DFT results

Task: estimate the DFT (PBEsol) result for orthorhombic SnGe7 in Amm2, orthorhombic (ε_[100] = +1%, uniaxial).
Answer: largest Sn–ligand distance in the first coordination shell 2.599 angstrom and average Poisson strain -0.236 %

Q: What does r2SCAN+rVV10 give for monoclinic WPtS4 in P2/m, monoclinic (at a pressure of 1 GPa)?
A: The unit cell dimension a is 5.328 angstrom, the b-axis length is 3.401 angstrom, the lattice constant c is 6.182 angstrom, the volumetric mass density is 7.521 g/cm3, the average distance from each atom to its closest neighbor is 2.397 angstrom and the distance from tungsten to the closest atom in its first coordination shell is 2.380 angstrom.

Task: estimate the PET-OMAD-S (machine-learned potential) result for monoclinic Sc7InN8 in C2/m, monoclinic.
Answer: bulk modulus B 197 GPa

Q: What does PET-OMat-S+D3(BJ) (machine-learned potential) give for rocksalt CaSe in Fm-3m, cubic?
A: The volume is 25.3 Å³ per atom.

Q: What does MACE-MPA-0 (machine-learned potential) give for orthorhombic MnPd2 in Pnma, orthorhombic?
A: The volume is 15.3 Å³ per atom.

Experiment gives GeSe (Fm-3m) a = 5.73 Å (high-temperature cubic B1). Experiment gives GeSe (Pnma) a density of 5.6 g/cm³.
Q: What does DFT (PBEsol) give for rock-salt GeSe in Fm-3m?
A: The unit cell dimension a is 5.562 angstrom, the volumetric mass density is 5.852 g/cm3 and the average distance from each atom to its closest neighbor is 2.781 angstrom.

Q: What does DFT (r2SCAN) give for Na3V3RhO8 in C2/m?
A: The magnetic moment per atom is 0.07 Bohr magnetons per atom.

Task: estimate the PW91 result for trigonal SrCd2Sb2 in P-3m1, trigonal (remark: doubtful).
Answer: D(E) averaged from about 0.2 eV below to about 0.2 eV above E_F 0.032 states/eV per atom